Calculated properties

Formula	Symmetry	Theory	Result
lithium yttrium tantalum oxide (LiY<sub>2</sub>TaO<sub>6</sub>)	R3	r2SCAN meta-GGA	EFG tensor eigenvalue V<sub>zz</sub> for Li 0.177 ×10²¹ V/m²; (V<sub>xx</sub> − V<sub>yy</sub>)/V<sub>zz</sub> at the Li site 0.00; magnitude of the Li quadrupole coupling constant 0.171 MHz; highest Li NQR frequency 0.086 MHz; EFG tensor eigenvalue V<sub>zz</sub> for Ta 9.16 ×10²¹ V/m²; (V<sub>xx</sub> − V<sub>yy</sub>)/V<sub>zz</sub> at the Ta site 0.00
sodium thallium magnesium bromide (NaTlMgBr<sub>4</sub>)	P2<sub>1</sub>/m	r2SCAN+rVV10	EFG tensor eigenvalue V<sub>zz</sub> for Mg 0.54 ×10²¹ V/m²; (V<sub>xx</sub> − V<sub>yy</sub>)/V<sub>zz</sub> at the Mg site 0.63; magnitude of the Mg quadrupole coupling constant 2.59 MHz; highest Mg NQR frequency 0.728 MHz